Simulation summary

## fluorinated (110) surface of rutile SnO2 bearing 9.3 F atoms per nm², ligand transfer F* + SiHCl(CH3)2 → Cl* + SiHF(CH3)2, which hands Cl to a top Sn atom (originally bonded to 5 O and 1 F), surface unit cell of 1.29 nm²
r²SCAN+rVV10 results
remark: sensitive to the slab's thickness
equilibrium length of the newly formed Cl-Sn bond in the optimized product structure: 2.31 Å